DFT results

According to r²SCAN, from the optical spectrum, hexagonal MgCu2 (space group #194) has a Drude plasma frequency of 6.37 eV.

According to r²SCAN, from the optical spectrum, monoclinic Ca11Bi2O11 (space group #12) has a Drude plasma frequency of 3.85 eV.

According to PBEsol, from the optical spectrum, cubic AlTi2O4 (space group #227) (wavelength: 633, thickness: 10) has a Drude plasma frequency of 3.34 eV.

According to r²SCAN, from the optical spectrum, monoclinic LiGe (space group #10) has a Drude plasma frequency of 6.93 eV.